formula	symmetry	system	theory	remark	result
LaAuAsH	P3m1	(112̄0) surface plane, 13.0 Å film	PBEsol+D3(BJ)	doubtful: the gap is so narrow that the bands may be crossed or inverted	calculated lowest direct band-gap energy E_dir 0.562 eV
ZrPdSi	Pnma	-	r2SCAN+SOC	-	calculated E_LUMO − E_HOMO 0.000 eV
MgGaAs	C2	(001) surface plane, 15.0 Å film	HISS+SOC	doubtful: the cell's symmetry or starting geometry may have kept it from a lower structure	electron work function 3.3 eV
Pt2Au3Ag2	C2/m	-	EAM (force field)	-	lowest zone-center optical phonon frequency (negative if imaginary) 49.43 cm-1